wurtzite SiGe [P63mc], (10-10) surface, 16.9 Å film, hydrogen-capped by PBE -> electron affinity 3.7 eV
NiPt [R-3m], (10-10) surface, 5.4 Å film by LDA -> calculated band gap 0.0 eV [measured: bulk Pt0.5Ni0.5 (alloy, disordered fcc, Fm-3m): band gap 0 eV (a metal, no gap)]
NaTh3 [Pm-3m], neutral Th interstitial, 32-atom cell by r2SCAN -> density of states within about 0.4 eV of the Fermi level 1.316 states/eV per atom
BiVSe4 [P-6m2] by LDA -> density of states within about 0.4 eV of the Fermi level 0.629 states/eV per atom, spin polarisation near the Fermi level -10.34 %, largest spin moment on one atom 1.143 μB